Sc2Mn3Si (P63/mmc) by r2SCAN -> second-order elastic constant C11 171 GPa, second-order elastic constant C12 24.0 GPa, second-order elastic constant C13 31.9 GPa, second-order elastic constant C33 187 GPa, second-order elastic constant C44 68.1 GPa
Ca4Pd2N (I4/mmm) by r2SCAN -> Ca 3d projected DOS at the Fermi level (states/eV per Ca atom) 0.36, Pd 4d projected DOS at the Fermi level (states/eV per Pd atom) 0.071, N 2p projected DOS at the Fermi level (states/eV per N atom) 0.21
TaPd5Al (P4/mmm) by r2SCAN -> electron occupation of the 5d subshell per tantalum atom 3.6, DOS-weighted average of E − E_F over occupied Ta 5d states -3.94 eV, electron occupation of the 4d subshell per palladium atom 9.3, DOS-weighted average of E − E_F over occupied Pd 4d states -4.14 eV, electron occupation of the 3p subshell per aluminum atom 2.2, DOS-weighted average of E − E_F over occupied Al 3p states -3.89 eV
Sc2Ni2Zn3 (C2/m) by r2SCAN -> unscreened intraband plasma energy 4.23 eV, lowest principal unscreened plasma frequency 3.37 eV, lowest plasmon frequency 13.70 eV, negative of the ratio of the real to the imaginary part of the permittivity at 633 nm 0.20, solar absorptance at zero transmittance 38 %, luminous transmittance of a 10 nm thick film 29 %
CePdAl (P-62m) by r2SCAN -> optical absorption per unit volume of a small spherical particle in water between 400 and 700 nm 19 μm²/μm³, optical absorption per unit volume of a small spherical particle in water between 700 and 1350 nm 5.2 μm²/μm³
BaPtAl4 (Pmma) by r2SCAN -> imaginary part of the dielectric constant due to interband transitions at 0.5 eV 27, imaginary part of the dielectric constant due to interband transitions at 0.75 eV 27, imaginary part of the dielectric constant due to interband transitions at 1 eV 29, imaginary part of the dielectric constant due to interband transitions at 1.25 eV 26, imaginary part of the dielectric constant due to interband transitions at 1.5 eV 28, imaginary part of the dielectric constant due to interband transitions at 2 eV 21
Ruddlesden–Popper Sr3Ru2O7 (I4/mmm) by r2SCAN -> second-order elastic constant C11 307 GPa, second-order elastic constant C12 77.3 GPa, second-order elastic constant C13 85.7 GPa, second-order elastic constant C33 291 GPa, second-order elastic constant C44 66.5 GPa, second-order elastic constant C66 64.0 GPa
YRh4B4 (P42/nmc) by r2SCAN -> imaginary part of the dielectric constant due to interband transitions at 0.5 eV 50, imaginary part of the dielectric constant due to interband transitions at 0.75 eV 39, imaginary part of the dielectric constant due to interband transitions at 1 eV 24, imaginary part of the dielectric constant due to interband transitions at 1.25 eV 27, imaginary part of the dielectric constant due to interband transitions at 1.5 eV 27, imaginary part of the dielectric constant due to interband transitions at 2 eV 19